DFT results

Q: What does r²SCAN give for Bi₂FeBa₇O₂ in I4/mmm, no. 139?
A: The highest spin moment of any atom is 3.232 μ_B.

Task: estimate the LDA (VWN) result for Zn₃Pt₁₂Cr in P4/mmm, no. 123.
Answer: density of states N(E) averaged over approximately EF ± 0.4 eV 0.849 states/eV per atom, spin polarization P close to the Fermi level 16.96 % and highest spin moment of any atom 2.205 μ_B

Q: What does optB88-vdW give for K2TaNbO6 in Cm (-1% uniaxial strain along [001])?
A: The average electron effective mass is 0.48 mₑ.

Q: What does SCAN give for nickel tungstate (NiWO₄) in P2/c, no. 13?
A: The net spin moment is 0.33 Bohr magnetons per atom.

Task: estimate the r²SCAN result for Fe4CoGa5 in P4/mmm (remark: doubtful: it includes the strain energy of another functional's geometry).
Answer: ΔHf 0.06 eV per atom

Task: estimate the r²SCAN result for Cu₄Si in I4/m, no. 87 (-1% uniaxial deformation along [110]).
Answer: cell length c 3.685 Å, ρ 8.120 g/cc, mean nearest-neighbour distance 2.458 Å, shortest center-to-vertex distance in the Cu coordination polyhedron 2.455 Å and longest Cu bond length in the first coordination shell 2.580 Å
Experimentally, unstrained Cu4Si (phase not stated) has a density of 7.53 g/cm³.

Task: estimate the r2SCAN+rVV10 result for a two-dimensional (2D) nanosheet of SnSeTe (biaxial in-plane strain ε = +3%).
Answer: E_strain 13.36 meV/atom and average in-plane stress σ2D (+ tensile, − compressive) 3.285 N/m

Q: What does rev-vdW-DF2 give for MoF6 in Im-3m (at 6 GPa)?
A: The elastic tensor component C11 is 146.7 GPa, the elastic tensor component C12 is 10.26 GPa and the elastic tensor component C44 is -11.76 GPa.

Q: What does HSE give for Ni₂YbAs₂ in I4/mmm, no. 139?
A: The density of states N(E) averaged over approximately EF ± 0.2 eV is 0.349 states/eV per atom.

Q: What does GGA-PBEsol give for Cd₃Mg₂S₄Se in I4̄m2, no. 119?
A: The V/N is 24.6 Å3/atom.

Task: estimate the HSE result for Hg₂Cd₅STe₆ in Cm, no. 8 ((001)-plane biaxial strain: -2.4%).
Answer: calculated Eg (direct) 0.961 eV, E_strain 6.783 meV/atom and mean in-plane stress σ∥ (positive = tensile) -1.365 GPa

Q: What does MACE-MPA-0 (machine-learned potential) give for Ti₃HfC₂N₂ in Pmmm, no. 47 (remark: without LO-TO splitting)?
A: The ω_max(Γ) is 717 cm^-1.

Task: estimate the HSE12s result for ZrS in P4/nmm (+2% uniaxial strain along [100], other dimensions held).
Answer: density of states N(E) averaged over approximately EF ± 0.2 eV 0.522 states/eV per atom and mean magnitude of the group velocity on the Fermi surface 5.521 10⁵ m/s

Task: estimate the r²SCAN result for HgZn₂CdSe₄ in I4̄, no. 82.
Answer: average electron effective mass 0.08 mₑ

Q: What does PBEsol+DMFT give for ferberite (iron tungstate) in P2/c, no. 13 ((001) plane strained biaxially by +2.25%, remaining dimensions unchanged)?
A: The maximum long-time d-shell magnetic moment in the paramagnetic phase is 3.820 μ_B and the largest instantaneous d-electron local moment is 3.848 μ_B.

Task: estimate the r²SCAN result for silver zinc tin sulfide (Ag₂ZnSnS₄) in P4̄2m, no. 111 (ordering with P4̄2m symmetry, 33% of pairs unlike).
Answer: V/N 23.5 Å3/atom

Q: What does HSE give for Rh₃W in P6₃/mmc, no. 194?
A: The calculated band gap Eg is 0.00 eV.

Q: What does AM05 give for PtPd₂CoTe₆ in R3̄, no. 148?
A: The density of states N(E) averaged over approximately EF ± 0.2 eV is 0.479 states/eV per atom.

Q: What does TASK give for Hg₆PbSnSe₆Te₂ in Pm, no. 6?
A: The density of states N(E) averaged over approximately EF ± 0.4 eV is 0.203 states/eV per atom.

Q: What does HSE03 give for FeCuBr₂I₂ in P1, no. 1 ((001) plane strained biaxially by +2%, remaining dimensions unchanged) (remark: doubtful)?
A: The average electron effective mass is 8.08 mₑ.

Task: estimate the r2SCAN+rVV10 result for Hg₂PdIn₂Cl₈ in C2/m, no. 12 (remark: doubtful).
Answer: average electron effective mass 1.95 mₑ

Task: estimate the PET-MAD-S 1.6 (machine-learned potential) result for Li₅Cd in P6̄2m, no. 189.
Answer: ΔHf -0.13 eV per atom

Task: estimate the SevenNet-l3i5 (machine-learned potential) result for Ru2Te in P63/mmc.
Answer: arithmetic mean of the Voigt and Reuss shear moduli 22.73 GPa, E_Hill 64.95 GPa, elastic tensor component C11 160.1 GPa, elastic tensor component C12 150.4 GPa, elastic tensor component C13 126.2 GPa and elastic tensor component C33 264.4 GPa

Task: estimate the r²SCAN result for In₄AuCo₇ in P6̄m2, no. 187.
Answer: ΔHf 0.29 eV per atom